MACE-MPA-0+D3(BJ) (machine-learned potential) predicts that MgIn<sub>2</sub>SiN<sub>4</sub> [I-42m] (biaxial ε<sub>∥</sub> = +0.8%, (001) plane) has a volume of 13.0 Å³ per atom.
GGA-PBEsol predicts that ordered Ge<sub>1.5</sub>Si<sub>1.5</sub>C [Pm] (biaxial ε<sub>∥</sub> = +1.5%, (001) plane) has a density of states within about 0.2 eV of the Fermi level of 0.196 states/eV per atom, an energy relative to the unstrained cell of 3.668 meV/atom and a mean in-plane stress, positive in tension of 2.617 GPa.